According to MS0, SrSn3Se4 [Pm-3m] (remark: doubtful) has an enthalpy of mixing ΔH_mix from the Fm-3m end members SnSe and SrSe of 14.00 meV/atom.